crystal  symmetry  method  remark  result
MgZnBeO3  No. 36  DFT-r2SCAN  -  formation energy -2.5 eV per atom
MgZrFe2Co2  No. 44  DFT-r2SCAN  -  shear modulus 71 GPa; Young's modulus 180 GPa
TiIn2Sn  No. 10  DFT-r2SCAN  -  density 7.30 g/cm³; energy above competing phases 14 meV/atom; cohesive energy 3.39 eV/atom; states at Fermi level 0.41 per eV per atom
BaWCu2  No. 164  DFT-r2SCAN  the magnetic order is undecided  largest atomic moment 0.21 μB; magnetisation 0.00 T; size of the spin polarisation at Fermi level 0.00 %; lead of parallel spins over the best other order 0.0 meV per magnetic atom
Ba3P2F4  No. 20  DFT-r2SCAN  -  net magnetic moment 0.0 μB per atom
Sc3HfH8  Pm-3m  DFT-r2SCAN  -  shear modulus 73 GPa; Young's modulus 179 GPa
YAg2ScO4  No. 162  DFT-r2SCAN  -  formation energy -2.5 eV per atom
Fe3GaO6  No. 2  DFT-HSE06  -  computed band gap 3.6 eV